Calculated properties

[DFT (r2SCAN)] LiTiPtGa (F-43m): lattice parameter a = 6.097 Å, density ρ = 9.368 g/cm^3, average nearest-neighbor distance = 2.640 Å
[hybrid DFT (HSE06)] MoZnInF6 (P312): lattice parameter a = 5.529 Å, lattice constant c = 6.009 Å, density ρ = 4.073 g/cm^3, average nearest-neighbor distance = 2.141 Å